Simulation summary

DFT (r2SCAN) predicts that the hafnium titanium nitride Hf2TiN3 (space group Immm, orthorhombic) (remark: doubtful: it includes the strain energy of another functional's geometry) has a mixing enthalpy with respect to Fm-3m HfN and Fm-3m TiN of 4.124 meV atom⁻¹.